Calculated properties

Formula, System, Theory, Remark, "Adsorption energy, defined as E(adsorbate/surface) − E(surface) − E(free adsorbate) [eV]"
GaEt3 adsorbed on α-cristobalite SiO2(101) with 4.9 Si-CH3 per nm², "undissociated, 0.61 molecules/nm²", r2SCAN+rVV10, not checked against measurements, -0.57
ClF3 on the fluorinated β-Ga2O3(010) surface carrying 2.9 terminal and 8.7 bridging F atoms per nm², "undissociated, 0.73 molecules/nm²", RPBE-D3//r2SCAN+rVV10, "not checked against measurements; the surface is metastable, as it has a lower form", -0.88